Computed values

Y4AuTeS2 in P2/m / r²SCAN / bulk modulus 78 GPa
RhPtAg in No. 129 / r²SCAN / width of hyperbolic range 0.00 eV / mean interband ε2 from 800 to 2500 nm 73
Li2UI6 in No. 163 / r2SCAN+rVV10 / hole mass (in the ab plane) 12 m_e
Ni2SbTe in Pbcm / r²SCAN / absorption of a small sphere in water (400 to 700 nm) 22 μm²/μm³ / absorption of a small sphere in water (700 to 1350 nm) 3.8 μm²/μm³
YHf2Co9 in R-3m / r²SCAN / computed band gap 0.00 eV
Mg4Sb2O in No. 139 / r²SCAN / distance to the next valence band 0.68 eV
DyHoMgS4 in No. 74 / r²SCAN / hole mass (along b) 1.2 m_e / hole mass (along c) 1.2 m_e / hole mass (along a) 1.3 m_e
AgPdO(AsO4) in No. 15 / r²SCAN / interband ε2 (3 eV) 3.9 / interband ε2 (5 eV) 3.2
SrFeP2O7 in P21/c / r2SCAN+U / elastic constant (C46) 8.2 GPa
LiCoP3O9 in No. 19 / r2SCAN+U / quadrupole coupling size (Co) 96.8 MHz / highest NQR line (Co) 20.7 MHz
Ce2Pt2Pb in No. 127 / r²SCAN / states at the Fermi level 0.94 per eV per atom
Sn8Sb3 in No. 166 / r2SCAN+rVV10 / energy of formation 0.04 eV/atom